Simulation summary

* bare Ge(100) p(2×2) surface with tilted dimers, surface Ge atom (bonded to 3 Ge, and to Si of the adsorbate; 0.3 Å below the adsorbate-free surface's top heavy atom; one of 3 alike) beside the adsorbed product of the step SiCl3* → SiCl2* + Cl* (earlier: Si2Cl6 dissociates at its bond to SiCl3; SiCl3 = trichlorosilyl), coverage 0.78 × 10¹⁴ cm⁻²: r2SCAN on r2SCAN+rVV10 geometries (remark: the product may have lower forms) atoms-in-molecules (AIM) charge on Ge in the ground state -0.04 e, QTAIM charge of Ge in the presence of the core hole, including the hole's charge -0.42 e, difference between the highest and lowest initial-state Ge 3d5/2 shifts of like atoms 0.12 eV